Q: What does r2SCAN give for ZnBiLiF6 [P-31c]?
A: The magnitude of CQ(Bi) is 57.9 MHz, the highest ν_NQR(Bi) is 9.65 MHz, the electric field gradient Vzz at Zn is 0.60 ×10²¹ V/m², the EFG asymmetry parameter η at the Zn site is 0.00, the magnitude of CQ(Zn) is 1.78 MHz and the highest ν_NQR(Zn) is 0.534 MHz.

Q: What does r2SCAN give for SnScLa2O [P4/mmm]?
A: The magnitude of CQ(O) is 0.710 MHz and the highest ν_NQR(O) is 0.213 MHz.

Task: estimate the r2SCAN result for MoVZr [Imma].
Answer: magnitude of CQ(V) 1.85 MHz, highest ν_NQR(V) 0.397 MHz, electric field gradient Vzz at Mo 5.83 ×10²¹ V/m², EFG asymmetry parameter η at the Mo site 0.54, magnitude of CQ(Mo) 3.10 MHz and highest ν_NQR(Mo) 0.886 MHz

Task: estimate the r2SCAN+U result for MgNiTi2O6 [R3].
Answer: magnitude of CQ(Ni) 0.220 MHz and highest ν_NQR(Ni) 0.110 MHz

Q: What does r2SCAN give for AlGa6In [P4/mmm]?
A: The magnitude of CQ(Al) is 1.24 MHz and the highest ν_NQR(Al) is 0.372 MHz.

Q: What does r2SCAN give for Nb2TaZr [P4/mmm]?
A: The magnitude of CQ(Ta) is 791 MHz, the highest ν_NQR(Ta) is 169 MHz, the electric field gradient Vzz at Nb is 1.24 ×10²¹ V/m², the EFG asymmetry parameter η at the Nb site is 0.00, the magnitude of CQ(Nb) is 9.58 MHz and the highest ν_NQR(Nb) is 1.60 MHz.

Task: estimate the r2SCAN result for TaScO4 [C2/c].
Answer: magnitude of CQ(Ta) 2241 MHz and highest ν_NQR(Ta) 475 MHz

Task: estimate the r2SCAN result for NiPd2Pt2 [I4/mmm].
Answer: magnitude of CQ(Pd) 15.8 MHz and highest ν_NQR(Pd) 4.75 MHz